orthorhombic In₂AlAs₂N in Imm2; DFT (PBEsol); DOS near E_F (about ±0.2 eV): 0.091 states/eV per atom; isotropic shear modulus μ (Hill approximation): 30.01 GPa; Hill Young's modulus E_H: 80.05 GPa; ν_VRH: 0.334; H_V (empirical estimate): 4.531 GPa; v_L (polycrystal): 4.660 km s⁻¹